DFT results

rev-vdW-DF2//r2SCAN+rVV10 gives the ligand transfer F* + SiCl3(CH3) → Cl* + SiFCl2(CH3), which hands Cl to a top Al atom (originally bonded to 2 O and 2 F) on am-Al2O3 with 7.2 F per nm² of surface (periodic surface cell, 1.11 nm² in area) (remark: r2SCAN+rVV10 missed its lab check on barriers; one patch of a glass that a learned potential made; the barrier may be largely the molecule's release from another site; the surface is metastable, as it has a lower form) an activation energy from the adsorbed state of 0.68 eV, an energy of the transition state relative to the isolated reactants of 0.07 eV, a backward barrier from the adsorbed product state of 0.69 eV and a maximum energy climb along the path through desorption, from any state to a later one of 0.68 eV.
ωB97M-V//r2SCAN+rVV10 gives the reaction Mg(C5H5)2(g) + H* → MgC5H5* + C5H6(g) (exchange with a surface group; the molecule's C atom bonds to the surface group's H atom, and the rest of the molecule stays on the surface) at a surface Ga atom on H-covered In0.25Ga0.75N(0001) (H on three top atoms in four, 1.11 nm² cell) (remark: not checked against measurements; one random arrangement of the alloy) a ΔE‡ (from an intermediate) of 1.73 eV, an apparent activation energy (TS relative to the separated reactants) of 0.49 eV, a ΔE‡_rev (referenced to an intermediate) of 0.48 eV and an overall barrier height, largest energy difference between any state and a later, higher one, counting desorption of 1.78 eV.